{"formula": "O vacancy in the near-interface region of amorphous HfO2 on a single WSe2 layer", "case": "depth in a-HfO2 = 2.0 Å, relative to interface 1", "xc": "HISS", "remark": "one site in one model; shallow levels aren't counted; the defect moves or rebonds away from this site; includes a wider rearrangement of the stack; a lower structure may be missing", "thermodynamically stable charge state over the entire 1L-WSe2 band gap [e]": 2}